a-SiO₂ with a surface OH coverage of 4.1 per nm², reaction C10H23Si* + H2 → C10H24Si + H* at a full inhibitor layer of (dimethylamino)dimethyl(octyl)silane (bound by SiMe2(nOct)(NMe2) + H* → SiC10H23* + C2H7N; 2.8 per nm²), surface cell area 1.45 nm², p = 10 Pa by transition-state theory on ωB97M-V//r2SCAN+rVV10 (remark: r2SCAN+rVV10 missed its lab check on layers' densities and losses; one patch of a glass that a learned potential made; the reference surface relaxed to a lower form; the slab has a lower form) → −kB d ln k_des/d(1/T) of the gaseous product at 250 °C 1.09 eV, log10 of the first-order rate constant for desorption of the gaseous product in s⁻¹ at 250 °C 8.8
OH-terminated amorphous HfO₂ (6.7 groups/nm²) with Mo(CO)₅* from Mo(CO)₆ adsorption (CO given off as the byproduct), reaction Mo(CO)5* + H2 → Mo(CO)4(H2)* + CO, surface cell area 1.19 nm², p = 10 Pa by transition-state theory on ωB97M-V//r2SCAN+rVV10 (remark: not checked against measurements; one patch of a glass that a learned potential made) → −kB d ln k_des/d(1/T) of the gaseous product at 250 °C 0.29 eV, log10 of the first-order rate constant for desorption of the gaseous product in s⁻¹ at 250 °C 11.6